Simulation summary

| crystal | space group | method | remark | E_f [eV/atom] |
|---|---|---|---|---|
| In3YSb2Se6 | No. 8 | MACE-MPA-0 (machine-learned potential) | - | -0.6 |
| Co3NiTe4O4 | No. 107 | DFT (PBEsol) | - | -0.4 |
| Y2NiGe | No. 38 | DFT (r2SCAN) | - | -0.7 |
| B4PAsSb2 | Amm2 | PET-MAD-S 1.6+D3(BJ) (machine-learned potential) | - | 0.1 |
| In4Al2As3Sb3 | No. 156 | DFT (PBEsol) | - | -0.1 |
| Ti4RhCu | No. 123 | DFT (LDA) | doubtful: it includes the strain energy of another functional's geometry | -0.3 |
| ZrTi2SSe5 | No. 156 | MS-PBEl | doubtful: it includes the strain energy of another functional's geometry | -1.2 |
| Y4Ir2AgAuC2 | No. 139 | DFT (PBEsol) | - | -0.6 |
| In3Ga2Al2P7 | No. 160 | MS2 | doubtful: it includes the strain energy of another functional's geometry | -0.4 |
| Cu2CdGeS2Te2 | No. 42 | DFT (PBEsol) | - | -0.2 |
| ordered PbS0.75Te0.25 | No. 65 | MACE-MPA-0 (machine-learned potential) | - | -0.5 |
| ordered Mg0.5Zn0.5Y2ScN | No. 139 | optB86b-vdW | - | -0.9 |
| SnPtS2Se2 | No. 12 | rVV10 | - | -0.4 |
| ordered AgBTeS0.5Se0.5 | No. 5 | DFT (PBEsol) | - | 0.0 |
| HfSnTe4 | P3m1 | r2SCAN+D3(BJ) | - | -0.6 |
| InAl4N2P3 | No. 160 | hybrid DFT (HSE06) | - | -0.6 |